{"compound": "Sr5Ir6O18", "space_group": "No. 204", "method": "r²SCAN", "reflectance (450 nm) [%]": 22, "reflectance (550 nm) [%]": 17, "reflectance (633 nm) [%]": 11, "reflectance (650 nm) [%]": 10}
{"compound": "EuHo2S4", "space_group": "No. 62", "method": "r²SCAN", "electrons per atom (filled shells, Eu 5d)": 1.3, "electrons per atom (filled shells, Eu 4f)": 6.9, "band centre from the valence band top (filled shells, Eu 4f) [eV]": -0.07, "electrons per atom (filled shells, Ho 5d)": 1.8, "electrons per atom (filled shells, S 3p)": 4.7, "band centre from the valence band top (filled shells, S 3p) [eV]": -3.81}
{"compound": "LaPd15Bi4", "space_group": "No. 123", "method": "r²SCAN", "reflectance (450 nm) [%]": 60, "reflectance (550 nm) [%]": 60, "reflectance (633 nm) [%]": 64, "reflectance (650 nm) [%]": 64}
{"compound": "WF5", "space_group": "C2/c", "method": "r2SCAN+U+rVV10", "bulk over shear modulus": 2.40, "longitudinal sound speed [km/s]": 2.58, "transverse sound speed [km/s]": 1.33, "mean sound speed [km/s]": 1.49, "Debye temperature [K]": 186, "minimum lattice thermal conductivity [W/(m K)]": 0.51}
{"compound": "LaPtBN", "space_group": "No. 129", "method": "r²SCAN", "volume [Å³/atom]": 14.5}
{"compound": "ordered Cs0.5Rb0.5CoBr4", "space_group": "No. 2", "method": "HSE06", "calculated band gap [eV]": 2.18}
{"compound": "C16H10I2O2", "space_group": "No. 15", "method": "r2SCAN + SOC", "r2SCAN gap with the coupling [eV]": 2.26}
{"compound": "W2Ru5Ir", "space_group": "No. 139", "method": "r²SCAN", "electrons per atom (filled shells, W 5d)": 4.7, "band centre from the Fermi level (filled shells, W 5d) [eV]": -3.35, "electrons per atom (filled shells, Ru 4d)": 7.2, "band centre from the Fermi level (filled shells, Ru 4d) [eV]": -2.94, "electrons per atom (filled shells, Ir 5d)": 7.8, "band centre from the Fermi level (filled shells, Ir 5d) [eV]": -3.73}